orthorhombic Ni3Cu3Sn2 intermetallic (Pmm2), pressure: 6 GPa
functional: PBE
cell length a: 4.263 angstrom
cell parameter along the b axis: 5.363 angstrom
lattice constant c: 4.608 angstrom
density: 9.522 g cm⁻³
⟨d_NN⟩: 2.584 angstrom
distance from tin to the closest atom in its first coordination shell: 2.634 angstrom

trigonal Ge2SbAsSe5 (P3m1)
functional: HSE06@PBE
computed energy gap: 0.4 eV

rhombohedral copper titanium tin oxide (Cu2TiSnO6) (R3)
functional: SevenNet-0 (machine-learned potential)
C11: 197.1 GPa
C12: 147.3 GPa
C13: 66.47 GPa
C33: 123.8 GPa
C44: -37.32 GPa

CdZnS2 (P3m1), -2.4% biaxial strain in the (0001) plane
functional: PBEsol
volume: 22 A^3/atom

monoclinic barium strontium titanium oxide (BaSrTi2O6) (Pm), under biaxial strain of +2.4% in the (001) plane, other dimensions fixed
functional: PBE
computed energy gap: 2.2 eV
experiment: Ba0.5Sr0.5TiO3 (alloy, Pm-3m): optical gap 3.2 eV (film, spin-coated at 8000 rpm on Si, annealed at 850 C, Tauc plot from reflectance)

orthorhombic gallium niobium oxide (GaNbO4) (Cmmm)
functional: HSE06
computed energy gap: 3.0 eV

trigonal indium gallium aluminum nitride (InGa2Al3N6) (P3m1), -1.6% (10-10) biaxial strain
functional: PBE
E_strain: 6.850 meV/atom
avg. in-plane stress (+ = tension): -5.865 GPa

Hf2ZrSe3Te3 (Cm), +2% uniaxial strain along [010]
functional: PBE+D3(BJ)
first-shell Hf bond distance (max.): 2.895 angstrom
⟨ε_⊥⟩: -0.428 %

monoclinic cadmium zinc tungsten oxide (CdZnW2O8) (P2)
functional: PBEsol
remark: doubtful: it includes the strain energy of another functional's geometry
formation enthalpy: -2.1 eV atom⁻¹

tetragonal strontium iron vanadium oxide (Sr2FeVO6) (P4/mmm), pressure: 4 GPa
functional: PBE
electronic density of states near the Fermi level (within about 0.2 eV): 0.255 states/eV per atom
spin polarisation in the vicinity of the Fermi level: -33.45 %
largest single-site spin moment (m_max): 2.738 μ_B

hexagonal La2O2S, under +2.25% shear between [11-20] and [1-100]
functional: HSE06@PBE
computed minimum direct energy gap: 4.760 eV

C, two-dimensional crystal
functional: PBE+D3(BJ)
min. optical phonon freq. at Γ (imag. as negative): 866.1 1/cm